DFT results

## Ir₅V [No. 65], (010)-oriented surface, 11.4 Å thick film
r2SCAN+SOC results
average DOS within approximately ±0.2 eV of the Fermi level: 0.808 states/eV per atom

## Sc₄S₃ [No. 65], Br-for-S substitution (BrS) (site 1 of 2), 1/12 substitution
HISS results
average DOS within approximately ±0.4 eV of the Fermi level: 0.435 states/eV per atom

## Mg3La2Co2 [C2/m], (100) surface, 5.0 Å film
r²SCAN results
specific surface energy: 0.69 J/m^2

## Zr₃HfCN₃ [No. 99], W-for-Zr substitution (WZr) (next to 6 N), 1/12 substitution
GGA-PBEsol results
substitutional energy: 3.93 eV

## Sc2VIr5B2 [P4/mbm], Mn substituting for Ir (4-fold site), 1 in 20
r2SCAN+rVV10 results
remark: doubtful
M_tot per cell: 5.636 Bohr magnetons

## Nb2W3Mo4 [P-3m1], (11-20) surface, 6.7 Å film
r2SCAN+SOC results
average DOS within approximately ±0.2 eV of the Fermi level: 0.879 states/eV per atom

## ordered Zr₀.₂₅Ti₀.₇₅Se₂ [No. 164]
rev-vdW-DF2 results
formation energy: -1.20 eV per atom

## InCo₂Hf₂ [No. 127], (100)-oriented surface, 10.6 Å thick film
r2SCAN+rVV10 results
electron work function: 3.74 eV

## 1T-TiTe2 [P-3m1]
DFT-LDA results
formation energy: -0.76 eV per atom
measured: formation enthalpy -50.9 kcal/mol

## Rh₂V₅Ta [No. 115], neutral Ta antisite on the Rh site (Ta(Rh)), 32-atom supercell
HSE results
average DOS within approximately ±0.4 eV of the Fermi level: 0.562 states/eV per atom

## Ti2RhSi2 [P4/mbm], (100) surface, 9.1 Å film
vdW-DF3-opt1 results
average DOS within approximately ±0.2 eV of the Fermi level: 0.610 states/eV per atom

## RaHN [No. 107], C-for-N substitution (CN), 1/8 substitution
rSCAN results
remark: doubtful: it includes the strain energy of another functional's geometry
substitutional energy: 3.36 eV

## Si₃CGe₂ [No. 156], (112̄0)-oriented surface, 7.3 Å thick film
rev-vdW-DF2 results
remark: doubtful: it includes the strain energy of another functional's geometry
specific surface energy: 0.72 J/m^2

## NbK₃O₂S₂ [No. 42]
HSE results
computed band gap: 4.25 eV

## Zn₄Rh₃Mn [No. 123]
PBEsol+DMFT results
max. long-lived d moment (PM state): 3.415 Bohr magnetons
maximum short-time (τ = 0) d-shell moment: 3.556 Bohr magnetons

## Sn₂Y₂La₂O [No. 139], neutral Y vacancy (VY), 35-site supercell, all Δμ = 0 relative to the elemental phases
r²SCAN results
E_form: 0.82 eV